DFT results

compound; symmetry; case; functional; remark; result
ThPd₂Si₂; No. 139; under biaxial strain of +2.4% in the (001) plane, other dimensions fixed; DFT (r2SCAN); -; "density of states within about 0.2 eV of the Fermi energy 0.424 states/eV per atom; E_strained − E_unstrained 19.15 meV atom⁻¹; mean biaxial stress (tension positive) 6.796 GPa"
antifluorite rubidium oxide; -; -; DFT-PBEsol; -; Voigt-Reuss-Hill Poisson ratio ν_VRH 0.337
Cd4SeTe3; R3m; -; DFT-PBE; doubtful: the gap is so narrow that the bands may be inverted; reciprocal of the direction-averaged inverse hole effective mass 0.102 m_e
HfZrTi₂O₈; No. 21; -; DFT-PBEsol; -; volume per atom 13 Å³ per atom
CdZn₃S₂Se₂; No. 35; -; LAK; -; computed bandgap energy 2.1 eV
Si₃C₂Sn; No. 156; at 2 GPa; DFT (LDA); -; density of states within about 0.2 eV of the Fermi energy 0.294 states/eV per atom
Li₂Mg₃As₂Te; No. 123; -; r2SCAN+D3(BJ); -; density of states within about 0.2 eV of the Fermi energy 0.236 states/eV per atom
WTiSe₂Te₂; No. 156; -; DFT-PBE; -; density of states within about 0.2 eV of the Fermi energy 0.380 states/eV per atom
PbHgSe₂; No. 187; at 0.5 GPa; PBEsol0; -; computed minimum vertical band gap 0.714 eV
O1-nickel dioxide; No. 164; +1.5% isotropic strain within the (0001) plane; PBE+D3(BJ); -; lowest zone-center optical phonon frequency (negative if imaginary) 470.7 1/cm
Al2PAs; Pmn21; -; DFT (r2SCAN); -; computed bandgap energy 1.7 eV
ZrCrN₂; No. 187; -; WC; doubtful; density of states within about 0.2 eV of the Fermi energy 0.456 states/eV per atom
Ge₂SbPO; No. 8; -2.25% isotropic strain within the (100) plane; DFT-PBEsol; -; "largest P–ligand distance in the first coordination shell 2.369 angstrom; ε_zz (z normal to the (100) plane) 1.139 %"
TiSiC₂; No. 156; under biaxial strain of +3% in the (0001) plane, other dimensions fixed; optB88-vdW; doubtful; reciprocal of the direction-averaged inverse hole effective mass 1.482 m_e
ZrHfO4; P-4m2; -1% biaxial strain in the (001) plane; RPBE; -; volume per atom 12 Å³ per atom
PbPtF₆; No. 166; -; PBE0@PBE; -; computed bandgap energy 4.5 eV
TaNbCo₆; No. 123; [110]–[001] shear strain: +1.5%; DFT-PBE; -; "E_strained − E_unstrained 1.423 meV atom⁻¹; tangential stress 2.519 GPa"
In₄TeSe₂S; No. 156; P3m1 ordering, 25% unlike pairs; PBE+D3(BJ); -; volume per atom 30 Å³ per atom
PdPtSi2; P21/m; -; DFT-PBEsol; -; "a 5.543 angstrom; unit-cell parameter b 3.555 angstrom; cell length c 5.978 angstrom; ρ_calc 10.08 g/cm3; average nearest-neighbor distance 2.425 angstrom; conventional-cell β 90.12 deg"
O3-NaCoO2; R-3m; -; GW (G0W0@PBEsol); -; computed minimum vertical band gap 1.643 eV
Hf₃ZrO₈; No. 111; uniaxial [001] strain of +0.5%; DFT-PBE; -; effective mass of electrons 0.92 m_e
In₂Sb₂SeTe₅; No. 160; -; SevenNet-0+D3(BJ) (machine-learned potential); -; formation energy per atom -0.3 eV atom⁻¹
ZrSiC₂; No. 186; -; PET-MAD-S 1.6 (machine-learned potential); -; volume per atom 13 Å³ per atom
BaSrP₄O₁₂; No. 10; -; PET-OMat-S (machine-learned potential); -; volume per atom 12 Å³ per atom